First-principles data

formula	symmetry	system	functional	remark	ω_max(Γ) [cm^-1]
YPb2BiO6	Fm-3m	-	DFT-PBE	without LO-TO splitting	719
Heusler TaRu2Al	Fm-3m	at 10 GPa	DFT-PBE	without LO-TO splitting	316